Computed values

Within PBEsol, Zn substituting for Co (next to 4 Al and 4 Hf) in HfCo3Al2 (space group P-3m1) (1 in 18) is found to have a density of states within about 0.4 eV of the Fermi energy of 0.551 states/eV per atom, a spin polarization P close to the Fermi level of 14.71 %, a total spin moment per cell of 4.989 μ_B and a maximum spin magnetic moment on a single atom of 0.617 μ_B.